Relaxed structures from a DFT study of atomic H adsorbed on Rh(211) precovered with 5.6 C per nm²

They can include metastable forms and reference structures, such as a clean host or a free molecule. Learned potentials proposed many of the starting structures, and made any amorphous part.

A slab (C6HRh72), relaxed in rev-vdW-DF2 with the first 36 atoms held:
79
Lattice="10.4379 0 0 -2.0876 10.227 0 0 0 22.5" pbc="T T F"
Rh 9.394 0.852 6
Rh 7.307 2.557 6
Rh 5.219 4.261 6
Rh 3.131 5.966 6
Rh 1.044 7.67 6
Rh -1.044 9.375 6
Rh 3.479 0 6.778
Rh 1.392 1.704 6.778
Rh -0.696 3.409 6.778
Rh 7.654 5.114 6.778
Rh 5.567 6.818 6.778
Rh 3.479 8.523 6.778
Rh 5.915 0.852 7.556
Rh 3.827 2.557 7.556
Rh 1.74 4.261 7.556
Rh -0.348 5.966 7.556
Rh 8.002 7.67 7.556
Rh 5.915 9.375 7.556
Rh 0 0 8.334
Rh 8.35 1.704 8.334
Rh 6.263 3.409 8.334
Rh 4.175 5.114 8.334
Rh 2.088 6.818 8.334
Rh 0 8.523 8.334
Rh 2.436 0.852 9.112
Rh 0.348 2.557 9.112
Rh 8.698 4.261 9.112
Rh 6.611 5.966 9.112
Rh 4.523 7.67 9.112
Rh 2.436 9.375 9.112
Rh 6.959 0 9.89
Rh 4.871 1.704 9.89
Rh 2.783 3.409 9.89
Rh 0.696 5.114 9.89
Rh -1.392 6.818 9.89
Rh 6.959 8.523 9.89
Rh 9.368 0.83 10.642
Rh 7.297 2.551 10.625
Rh 5.213 4.249 10.621
Rh 3.114 5.941 10.633
Rh 1.033 7.668 10.62
Rh -1.044 9.369 10.622
Rh 1.375 1.691 11.412
Rh 9.715 3.386 11.418
Rh 7.633 5.091 11.431
Rh 5.554 6.793 11.408
Rh 3.46 8.503 11.426
Rh 1.37 10.201 11.438
Rh 5.891 0.819 12.165
Rh 3.769 2.543 12.196
Rh 1.727 4.245 12.173
Rh -0.358 5.913 12.189
Rh 7.967 7.652 12.195
Rh 5.893 9.35 12.182
Rh -0.012 0.06 13.017
Rh 8.402 1.708 13.04
Rh 4.148 5.191 13.04
Rh 2.162 6.832 13.026
Rh 6.263 3.455 13.056
Rh 0.023 8.534 13.085
Rh 2.412 9.406 13.735
Rh 2.459 0.873 13.819
Rh 0.345 2.583 13.787
Rh 4.515 7.663 13.766
C 6.621 1.688 13.904
C 4.382 3.445 13.898
Rh 8.741 4.217 13.859
Rh 6.555 5.988 13.872
C 0.437 6.702 13.94
C 8.646 8.593 13.949
Rh 0.894 4.982 14.612
Rh 6.836 8.581 14.607
Rh 4.842 10.138 14.589
Rh 4.823 1.694 14.715
C 1.954 2.427 14.81
Rh -1.32 6.863 14.845
C 7.893 5.404 15.043
Rh 3.082 3.81 15.288
H 5.074 8.371 15.347

A slab (C6HRh72), relaxed in rev-vdW-DF2 with the first 36 atoms held:
79
Lattice="10.4379 0 0 -2.0876 10.227 0 0 0 22.5" pbc="T T F"
Rh 9.394 0.852 6
Rh 7.307 2.557 6
Rh 5.219 4.261 6
Rh 3.131 5.966 6
Rh 1.044 7.67 6
Rh -1.044 9.375 6
Rh 3.479 0 6.778
Rh 1.392 1.704 6.778
Rh -0.696 3.409 6.778
Rh 7.654 5.114 6.778
Rh 5.567 6.818 6.778
Rh 3.479 8.523 6.778
Rh 5.915 0.852 7.556
Rh 3.827 2.557 7.556
Rh 1.74 4.261 7.556
Rh -0.348 5.966 7.556
Rh 8.002 7.67 7.556
Rh 5.915 9.375 7.556
Rh 0 0 8.334
Rh 8.35 1.704 8.334
Rh 6.263 3.409 8.334
Rh 4.175 5.114 8.334
Rh 2.088 6.818 8.334
Rh 0 8.523 8.334
Rh 2.436 0.852 9.112
Rh 0.348 2.557 9.112
Rh 8.698 4.261 9.112
Rh 6.611 5.966 9.112
Rh 4.523 7.67 9.112
Rh 2.436 9.375 9.112
Rh 6.959 0 9.89
Rh 4.871 1.704 9.89
Rh 2.783 3.409 9.89
Rh 0.696 5.114 9.89
Rh -1.392 6.818 9.89
Rh 6.959 8.523 9.89
Rh 9.388 0.842 10.622
Rh 7.285 2.529 10.637
Rh 5.222 4.265 10.612
Rh 3.112 5.936 10.639
Rh 1.034 7.663 10.62
Rh -1.048 9.371 10.621
Rh 1.379 1.683 11.426
Rh 9.731 3.384 11.412
Rh 7.642 5.098 11.424
Rh 5.553 6.803 11.418
Rh 3.454 8.501 11.415
Rh 1.375 10.205 11.431
Rh 5.888 0.838 12.198
Rh 3.815 2.542 12.165
Rh 1.738 4.233 12.199
Rh -0.356 5.912 12.192
Rh 7.964 7.631 12.188
Rh 5.859 9.353 12.177
Rh 6.316 3.412 13.005
Rh 4.179 5.184 13.029
Rh 2.168 6.812 13.046
Rh -0.004 0.051 13.074
Rh 8.318 1.788 13.052
Rh 0.029 8.518 13.087
Rh 0.335 2.594 13.708
Rh 2.456 9.366 13.695
Rh 2.397 0.796 13.799
Rh 4.517 7.635 13.802
C 8.546 0.068 13.907
C 4.584 3.469 13.876
Rh 8.704 4.211 13.879
Rh 6.558 5.978 13.865
C 0.447 6.688 13.934
C 8.642 8.484 13.911
Rh 4.889 1.657 14.678
Rh 2.758 3.387 14.677
Rh 0.766 4.955 14.661
Rh 6.863 8.553 14.74
Rh 4.71 10.196 14.7
Rh -1.331 6.825 14.866
C 7.85 5.385 15.082
C 3.084 1.606 15.328
H 5.021 8.547 15.386

A slab (C6HRh72), relaxed in rev-vdW-DF2 with the first 36 atoms held:
79
Lattice="10.4379 0 0 -2.0876 10.227 0 0 0 22.5" pbc="T T F"
Rh 9.394 0.852 6
Rh 7.307 2.557 6
Rh 5.219 4.261 6
Rh 3.131 5.966 6
Rh 1.044 7.67 6
Rh -1.044 9.375 6
Rh 3.479 0 6.778
Rh 1.392 1.704 6.778
Rh -0.696 3.409 6.778
Rh 7.654 5.114 6.778
Rh 5.567 6.818 6.778
Rh 3.479 8.523 6.778
Rh 5.915 0.852 7.556
Rh 3.827 2.557 7.556
Rh 1.74 4.261 7.556
Rh -0.348 5.966 7.556
Rh 8.002 7.67 7.556
Rh 5.915 9.375 7.556
Rh 0 0 8.334
Rh 8.35 1.704 8.334
Rh 6.263 3.409 8.334
Rh 4.175 5.114 8.334
Rh 2.088 6.818 8.334
Rh 0 8.523 8.334
Rh 2.436 0.852 9.112
Rh 0.348 2.557 9.112
Rh 8.698 4.261 9.112
Rh 6.611 5.966 9.112
Rh 4.523 7.67 9.112
Rh 2.436 9.375 9.112
Rh 6.959 0 9.89
Rh 4.871 1.704 9.89
Rh 2.783 3.409 9.89
Rh 0.696 5.114 9.89
Rh -1.392 6.818 9.89
Rh 6.959 8.523 9.89
Rh 9.39 0.845 10.625
Rh 7.284 2.53 10.644
Rh 5.214 4.256 10.622
Rh 3.112 5.941 10.635
Rh 1.03 7.667 10.622
Rh -1.049 9.367 10.626
Rh 1.383 1.689 11.415
Rh 9.723 3.38 11.422
Rh 7.636 5.085 11.434
Rh 5.545 6.792 11.423
Rh 3.455 8.509 11.417
Rh 1.364 10.211 11.427
Rh 5.885 0.842 12.182
Rh 3.8 2.547 12.198
Rh 1.737 4.243 12.169
Rh -0.352 5.905 12.198
Rh 7.965 7.623 12.18
Rh 5.869 9.355 12.181
Rh 8.32 1.782 13.046
Rh 6.295 3.414 13.026
Rh 4.156 5.177 13.041
Rh 2.168 6.831 13.032
Rh 0.023 0.046 13.062
Rh 0.028 8.52 13.1
Rh 2.431 9.399 13.71
Rh 2.465 0.887 13.826
Rh 0.369 2.6 13.784
Rh 4.52 7.657 13.765
C 8.61 0.043 13.888
C 4.513 3.438 13.911
Rh 8.731 4.206 13.865
Rh 6.539 5.981 13.87
C 0.451 6.673 13.945
C 8.626 8.471 13.9
Rh 4.852 1.632 14.596
Rh 0.937 4.968 14.623
Rh 4.736 10.202 14.62
C 1.995 2.479 14.781
Rh 6.872 8.52 14.752
Rh -1.316 6.816 14.87
C 7.862 5.377 15.053
Rh 3.163 3.821 15.275
H 5.974 1 15.789

A slab (C6HRh72), relaxed in rev-vdW-DF2 with the first 36 atoms held:
79
Lattice="10.4379 0 0 -2.0876 10.227 0 0 0 22.5" pbc="T T F"
Rh 9.394 0.852 6
Rh 7.307 2.557 6
Rh 5.219 4.261 6
Rh 3.131 5.966 6
Rh 1.044 7.67 6
Rh -1.044 9.375 6
Rh 3.479 0 6.778
Rh 1.392 1.704 6.778
Rh -0.696 3.409 6.778
Rh 7.654 5.114 6.778
Rh 5.567 6.818 6.778
Rh 3.479 8.523 6.778
Rh 5.915 0.852 7.556
Rh 3.827 2.557 7.556
Rh 1.74 4.261 7.556
Rh -0.348 5.966 7.556
Rh 8.002 7.67 7.556
Rh 5.915 9.375 7.556
Rh 0 0 8.334
Rh 8.35 1.704 8.334
Rh 6.263 3.409 8.334
Rh 4.175 5.114 8.334
Rh 2.088 6.818 8.334
Rh 0 8.523 8.334
Rh 2.436 0.852 9.112
Rh 0.348 2.557 9.112
Rh 8.698 4.261 9.112
Rh 6.611 5.966 9.112
Rh 4.523 7.67 9.112
Rh 2.436 9.375 9.112
Rh 6.959 0 9.89
Rh 4.871 1.704 9.89
Rh 2.783 3.409 9.89
Rh 0.696 5.114 9.89
Rh -1.392 6.818 9.89
Rh 6.959 8.523 9.89
Rh 9.391 0.849 10.62
Rh 7.302 2.548 10.616
Rh 5.197 4.232 10.639
Rh 3.133 5.97 10.615
Rh 1.023 7.642 10.64
Rh -1.052 9.369 10.62
Rh 1.373 1.681 11.438
Rh 9.73 3.394 11.417
Rh 7.642 5.088 11.413
Rh 5.554 6.799 11.424
Rh 3.459 8.506 11.419
Rh 1.367 10.21 11.415
Rh 5.875 0.84 12.181
Rh 3.792 2.543 12.192
Rh 1.729 4.247 12.172
Rh -0.348 5.941 12.197
Rh 7.995 7.618 12.194
Rh 5.871 9.33 12.176
Rh 6.24 3.488 13.047
Rh 4.226 5.106 13.013
Rh 2.096 6.884 13.031
Rh 0.079 8.52 13.046
Rh 8.356 1.756 13.059
Rh -2.071 10.219 13.092
Rh 2.448 0.832 13.745
Rh 8.685 4.302 13.704
Rh 2.441 9.356 13.748
Rh 0.297 2.507 13.79
C 6.525 1.759 13.917
C 2.505 5.178 13.894
Rh 6.607 5.912 13.877
Rh 4.466 7.685 13.869
C -1.647 8.412 13.94
C 6.511 10.175 13.895
Rh 4.734 1.712 14.616
Rh 2.75 3.369 14.721
Rh 0.655 5.134 14.675
Rh -1.343 6.673 14.654
Rh 6.857 0.003 14.766
Rh 6.999 8.528 14.867
C 5.755 7.076 15.09
H 3.002 1.548 15.33
C 0.906 3.37 15.325

A slab (C6HRh72), relaxed in rev-vdW-DF2 with the first 36 atoms held:
79
Lattice="10.4379 0 0 -2.0876 10.227 0 0 0 22.5" pbc="T T F"
Rh 9.394 0.852 6
Rh 7.307 2.557 6
Rh 5.219 4.261 6
Rh 3.131 5.966 6
Rh 1.044 7.67 6
Rh -1.044 9.375 6
Rh 3.479 0 6.778
Rh 1.392 1.704 6.778
Rh -0.696 3.409 6.778
Rh 7.654 5.114 6.778
Rh 5.567 6.818 6.778
Rh 3.479 8.523 6.778
Rh 5.915 0.852 7.556
Rh 3.827 2.557 7.556
Rh 1.74 4.261 7.556
Rh -0.348 5.966 7.556
Rh 8.002 7.67 7.556
Rh 5.915 9.375 7.556
Rh 0 0 8.334
Rh 8.35 1.704 8.334
Rh 6.263 3.409 8.334
Rh 4.175 5.114 8.334
Rh 2.088 6.818 8.334
Rh 0 8.523 8.334
Rh 2.436 0.852 9.112
Rh 0.348 2.557 9.112
Rh 8.698 4.261 9.112
Rh 6.611 5.966 9.112
Rh 4.523 7.67 9.112
Rh 2.436 9.375 9.112
Rh 6.959 0 9.89
Rh 4.871 1.704 9.89
Rh 2.783 3.409 9.89
Rh 0.696 5.114 9.89
Rh -1.392 6.818 9.89
Rh 6.959 8.523 9.89
Rh 9.371 0.824 10.643
Rh 7.301 2.551 10.62
Rh 5.2 4.237 10.635
Rh 3.119 5.964 10.621
Rh 1.039 7.663 10.627
Rh -1.047 9.368 10.623
Rh 1.373 1.678 11.418
Rh 9.724 3.38 11.431
Rh 7.632 5.087 11.421
Rh 5.54 6.807 11.423
Rh 3.455 8.503 11.433
Rh 1.383 10.212 11.411
Rh 5.887 0.849 12.201
Rh 3.823 2.539 12.171
Rh 1.734 4.202 12.196
Rh -0.388 5.917 12.18
Rh 7.964 7.65 12.175
Rh 5.88 9.358 12.178
Rh 10.407 0.08 13.037
Rh 8.384 1.708 13.015
Rh 6.248 3.478 13.038
Rh 4.254 5.127 13.028
Rh 2.11 6.816 13.097
Rh 0.024 8.573 13.061
Rh 2.447 0.902 13.781
Rh 6.614 5.952 13.754
Rh 4.51 7.687 13.751
Rh 2.46 9.421 13.817
C 6.618 1.753 13.927
Rh 0.372 2.504 13.862
Rh 8.631 4.276 13.872
C 2.537 4.977 13.942
C 0.27 6.767 13.9
C 8.628 8.574 13.895
Rh 3.011 3.27 14.623
Rh 6.833 8.538 14.597
Rh 4.87 10.17 14.596
C 4.075 0.774 14.777
Rh 8.955 6.817 14.753
Rh 0.769 5.113 14.868
C -0.487 3.671 15.061
Rh 5.235 2.125 15.257
H 5.035 8.419 15.329

A slab (C6Rh72), relaxed in rev-vdW-DF2 with the first 36 atoms held:
78
Lattice="10.4379 0 0 -2.0876 10.227 0 0 0 22.5" pbc="T T F"
Rh 9.394 0.852 6
Rh 7.307 2.557 6
Rh 5.219 4.261 6
Rh 3.131 5.966 6
Rh 1.044 7.67 6
Rh -1.044 9.375 6
Rh 3.479 0 6.778
Rh 1.392 1.704 6.778
Rh -0.696 3.409 6.778
Rh 7.654 5.114 6.778
Rh 5.567 6.818 6.778
Rh 3.479 8.523 6.778
Rh 5.915 0.852 7.556
Rh 3.827 2.557 7.556
Rh 1.74 4.261 7.556
Rh -0.348 5.966 7.556
Rh 8.002 7.67 7.556
Rh 5.915 9.375 7.556
Rh 0 0 8.334
Rh 8.35 1.704 8.334
Rh 6.263 3.409 8.334
Rh 4.175 5.114 8.334
Rh 2.088 6.818 8.334
Rh 0 8.523 8.334
Rh 2.436 0.852 9.112
Rh 0.348 2.557 9.112
Rh 8.698 4.261 9.112
Rh 6.611 5.966 9.112
Rh 4.523 7.67 9.112
Rh 2.436 9.375 9.112
Rh 6.959 0 9.89
Rh 4.871 1.704 9.89
Rh 2.783 3.409 9.89
Rh 0.696 5.114 9.89
Rh -1.392 6.818 9.89
Rh 6.959 8.523 9.89
Rh 9.388 0.843 10.62
Rh 7.285 2.527 10.639
Rh 5.221 4.264 10.613
Rh 3.111 5.938 10.64
Rh 1.033 7.663 10.62
Rh -1.049 9.372 10.621
Rh 1.379 1.686 11.423
Rh 9.727 3.381 11.415
Rh 7.643 5.098 11.423
Rh 5.55 6.798 11.419
Rh 3.452 8.504 11.411
Rh 1.371 10.207 11.424
Rh 5.884 0.839 12.201
Rh 3.814 2.543 12.166
Rh 1.738 4.234 12.199
Rh -0.356 5.912 12.194
Rh 7.962 7.628 12.18
Rh 5.868 9.354 12.175
Rh 6.315 3.412 13.005
Rh 4.177 5.183 13.034
Rh 2.164 6.814 13.049
Rh -0.003 0.052 13.074
Rh 8.32 1.78 13.058
Rh 0.019 8.519 13.089
Rh 0.334 2.593 13.706
Rh 2.453 9.36 13.698
Rh 2.397 0.794 13.797
Rh 4.526 7.655 13.762
C 8.545 0.041 13.906
C 4.584 3.464 13.878
Rh 8.7 4.207 13.88
Rh 6.55 5.984 13.869
C 0.44 6.701 13.939
C 8.601 8.482 13.904
Rh 4.88 1.653 14.685
Rh 2.753 3.389 14.676
Rh 0.761 4.961 14.653
Rh 4.696 10.186 14.657
Rh 6.852 8.53 14.763
Rh -1.346 6.826 14.862
C 7.845 5.377 15.082
C 3.077 1.607 15.33
